DFT results

We ran r2SCAN with a full core hole on an O atom (neighbours Zn at 1.98 Å (which has 4 O), Zn at 1.99 Å (4 O), Zn at 2.02 Å (4 O), In at 2.07 Å (5 O)) in amorphous InGaZnO4 of low density (4.75 g/cm³) (defect-free, quenched sample 5, 1 eV broadening, energy scale calibrated to ZnO's measured peak) (remark: such values missed their lab check; a learned potential made the glass) and found that its O K-edge absorption threshold (taken at a cross-section of 0.25 Mb) is 532.14 eV, its E_centroid (O K-edge XAS, 528–548 eV) is 538.52 eV, its photon energy of the 1st of 2 absorption maxima at the oxygen K edge is 534.2 eV and its O K-edge absorption peak energy (2nd of 2 peaks) is 541.7 eV.